Simulation summary

We ran DD-RSH-CAM on interstitial Pt in diamond-cubic Ge (Fd-3m) (remark: a lower state may be missing; a further charge may be stable; this method missed its lab check) and found that its stable dopant charge state q (the only one) is 0.00 e. We ran hybrid DFT (HSE06) on a phosphorus dopant on an oxygen site in YAG (YAG) (remark: an unsure finite-size correction; the host's gap may be too narrow; not checked against measurements) and found that its ε(5+/3+) − Ev is 2.50 eV and its Ec − ε(5+/3+) is 3.79 eV.